* OH-terminated α-cristobalite SiO$_2$(101), 4.9 single SiOH/nm², reaction O-MoCl4* + H2O2 → O-MoCl3(OOH)* + HCl (co-reactant's ligand exchange; following O-H* + MoCl5 → O-MoCl4* + HCl; the grafted Mo is bonded to one O of the surface), 1.63 nm² cell: rev-vdW-DF2//r2SCAN+rVV10 (remark: r2SCAN+rVV10 missed its lab check on barriers; a lower path may exist; the saddle may be that of another motion) activation barrier (from the adsorbed state) 0.78 eV, transition-state energy (relative to the separated reactants) -0.23 eV
* clean Ge(111)-2x2, adatom model, reaction GeH3CH3(g) → GeH2CH3* + H* (dissociative adsorption; GeH2CH3 goes to the Ge rest atom and H to the Ge adatom) at an adatom and the nearest rest atom (bare Ge and bare Ge), 1.66 nm² cell: r2SCAN+rVV10 (remark: this method missed its lab check on barriers; a lower path may exist) activation barrier (from the adsorbed state) 0.76 eV, transition-state energy (relative to the separated reactants) 0.45 eV, reverse barrier 1.56 eV, overall barrier (largest rise from any state to a later one) 0.76 eV